According to HSE06+BSE, BiCaO2Cl (#11) has a binding energy of the lowest direct exciton of 0.664 eV, an energy of the lowest bright exciton of 4.214 eV and a refractive index at 589 nm with excitons of 2.179.

At the HSE06+BSE level, GeF4 (#217) (at a pressure of 1 GPa) shows a binding energy of the lowest direct exciton of 3.324 eV, an energy of the lowest bright exciton of 5.671 eV and a refractive index at 589 nm with excitons of 1.445.